At the PBEsol on HSE06 geometries level, Ga on Al's site next to Zn on Al's site in alpha-Al2O3 in R-3c (charge 0, spin 1/2, about C1 symmetry, nucleus: Al with 6 O at 1.83 to 1.98 Å, 1.88 Å from the atom with the most spin) (remark: HSE06, which gave the structure, may spread the hole too far) shows a quadrupole coupling eQVzz/h of ²⁷Al of -2.13 MHz and a net spin on the atom (in its Voronoi cell) of -0.002 electrons.